At the r2SCAN+rVV10 level, tetragonal ordered Sr0.8Ca0.2Te (#139) shows a vibrational free energy at 50 K of 18 meV/atom, a vibrational free energy at 100 K of 11 meV/atom, a vibrational free energy at 200 K of -18 meV/atom, a vibrational free energy at 298 K of -59 meV/atom, a vibrational free energy at 600 K of -228 meV/atom and a vibrational free energy at 1000 K of -512 meV/atom.
According to DFT-r2SCAN, orthorhombic CaMgGe (#62) has a vibrational free energy at 50 K of 32 meV/atom, a vibrational free energy at 100 K of 29 meV/atom, a vibrational free energy at 200 K of 11 meV/atom, a vibrational free energy at 298 K of -17 meV/atom, a vibrational free energy at 600 K of -146 meV/atom and a vibrational free energy at 1000 K of -376 meV/atom.
At the DFT-r2SCAN level, orthorhombic YNbRh2Bi2 (#31) shows a vibrational free energy at 50 K of 26 meV/atom, a vibrational free energy at 100 K of 21 meV/atom, a vibrational free energy at 200 K of -1 meV/atom, a vibrational free energy at 298 K of -34 meV/atom, a vibrational free energy at 600 K of -179 meV/atom and a vibrational free energy at 1000 K of -431 meV/atom.
According to DFT-r2SCAN, florenskyite (TiFeP) has a vibrational free energy at 50 K of 49 meV/atom, a vibrational free energy at 100 K of 48 meV/atom, a vibrational free energy at 200 K of 38 meV/atom, a vibrational free energy at 298 K of 19 meV/atom, a vibrational free energy at 600 K of -79 meV/atom and a vibrational free energy at 1000 K of -266 meV/atom.
According to DFT-r2SCAN, triclinic CuTaO3F (#2) has a vibrational free energy at 50 K of 65 meV/atom, a vibrational free energy at 100 K of 63 meV/atom, a vibrational free energy at 200 K of 53 meV/atom, a vibrational free energy at 298 K of 35 meV/atom, a vibrational free energy at 600 K of -56 meV/atom and a vibrational free energy at 1000 K of -232 meV/atom.
At the r2SCAN+U level, Ca3Mn(SO4)2(OH)6·3H2O (P63/mmc) shows a vibrational free energy at 50 K of 161 meV/atom, a vibrational free energy at 100 K of 160 meV/atom, a vibrational free energy at 200 K of 153 meV/atom, a vibrational free energy at 298 K of 142 meV/atom, a vibrational free energy at 600 K of 78 meV/atom and a vibrational free energy at 1000 K of -51 meV/atom.
According to DFT-r2SCAN, tetragonal Ta8W (#139) has a vibrational free energy at 50 K of 23 meV/atom, a vibrational free energy at 100 K of 18 meV/atom, a vibrational free energy at 200 K of -6 meV/atom, a vibrational free energy at 298 K of -41 meV/atom, a vibrational free energy at 600 K of -193 meV/atom and a vibrational free energy at 1000 K of -454 meV/atom.
At the r2SCAN+rVV10 level, orthorhombic GeTe2F12 (#58) shows a vibrational free energy at 50 K of 55 meV/atom, a vibrational free energy at 100 K of 52 meV/atom, a vibrational free energy at 200 K of 38 meV/atom, a vibrational free energy at 298 K of 15 meV/atom, a vibrational free energy at 600 K of -92 meV/atom and a vibrational free energy at 1000 K of -291 meV/atom.